With PBEsol+D3, we obtain for Se$_{3}$S$_{5}$ (space group Cm) an electronic DOS in a window of about ±0.4 eV centered on the Fermi energy of 0.440 states/eV per atom. With PBEsol, we obtain for Hf$_{2}$ZrNbO$_{8}$ (space group Amm2) (remark: doubtful) an electronic DOS in a window of about ±0.4 eV centered on the Fermi energy of 0.304 states/eV per atom. Calculations on Co$_{3}$Pd (space group Pmm2) with LDA yield an electronic DOS in a window of about ±0.4 eV centered on the Fermi energy of 0.937 states/eV per atom, an electron spin polarization in an energy window around E$_{F}$ of -54.79 % and a largest single-site spin moment (m$_{max}$) of 1.730 Bohr magnetons. With PBE+D3(BJ), we obtain for NbWS4 (space group Pmmn) an electronic DOS in a window of about ±0.4 eV centered on the Fermi energy of 0.428 states/eV per atom.